When a surface Hf atom (bonded to 6 O, and to Se of the adsorbate; 1.3 Å below the adsorbate-free surface's top heavy atom; one of 2 alike) beside reacted H2Se (split into HSe (on Hf) and H (on O)) on bare monoclinic HfO2(-111) (coverage 0.76 per nm²) is calculated with r²SCAN on r²SCAN+rVV10 geometries (remark: other products may be lower), the net Bader charge of the hafnium atom in the ground state is 2.58 e, the Bader charge on Hf in the core-hole state, including the charge of the hole is 2.65 e and the difference between the highest and lowest initial-state Hf 4f7/2 shifts of like atoms is 0.07 eV.